DFT results

With r2SCAN meta-GGA, we obtain for an O atom (bonded to 2 In and 2 Zn; 3.66 Å from the defect) at an O vacancy (charge +2; the missing O was bonded to 4 Zn; nearest metals Zn at 1.9 Å, Zn at 2.0 Å, Zn at 2.1 Å, Zn at 2.9 Å and Zn at 3.3 Å) in amorphous In-Zn mixed oxide with a molar In-to-Zn ratio of 1:5 (remark: not checked against measurements; a learned potential made the glass; without the cell's charged background, about 0.2 eV higher per unit of positive charge; with the core hole its sign may differ) an initial-state contribution to the O 1s binding energy shift from the average over O atoms in the defect-free film of -0.64 eV and an O 1s binding energy shift in the initial-state approximation, relative to the same atom without the defect of 0.09 eV. Calculations on an O atom (bonded to 2 Ga and 1 Zn; 3.49 Å from the defect) at interstitial H (charge -1; as a hydroxyl; nearest metals Zn at 2.2 Å, Zn at 2.3 Å, Ga at 2.4 Å, Ga at 2.5 Å and Zn at 2.6 Å) in amorphous Ga-Zn mixed oxide with a molar Ga-to-Zn ratio of 1:1 with r2SCAN meta-GGA (remark: not checked against measurements; a learned potential made the glass; metals trap two of the electrons; includes a lasting rearrangement of the glass; without the cell's charged background, about 0.2 eV higher per unit of positive charge; with the core hole its sign may differ) yield an initial-state contribution to the O 1s binding energy shift from the average over O atoms in the defect-free film of -0.29 eV and an O 1s binding energy shift in the initial-state approximation, relative to the same atom without the defect of 0.00 eV.